* C (space group Fd-3m), B on C's site next to Be on C's site, charge 0, spin 1/2, about Cs symmetry, nucleus: C with 4 C at 1.52 to 1.56 Å, 1.52 Å from the atom with the most spin: HSE (remark: probably depends on the cell's size) isotropic ¹³C hyperfine coupling a -4.68 MHz, axial ¹³C hyperfine coupling b (A∥ = a + 2b) 2.69 MHz, net spin on the atom (in its Voronoi cell) 0.013 electrons, net p spin on the atom (in its PAW sphere) 0.007 electrons
* 4H-SiC, complex formed by a substitutional vanadium impurity at the Si site and a substitutional Cl impurity at the C site, 4H polytype, charge -1, spin 3/2, on the hexagonal site of C and the hexagonal site of Si, about Cs symmetry, nucleus: C with 3 Si at 1.83 to 1.84 Å and 1 V at 1.99 Å, 1.99 Å from the atom with the most spin, mean of 3 alike: r²SCAN on HSE06 geometries (remark: in a test radical the isotropic part was over 25% off the all-electron value) isotropic ¹³C hyperfine coupling a -7.94 MHz, axial ¹³C hyperfine coupling b (A∥ = a + 2b) -0.56 MHz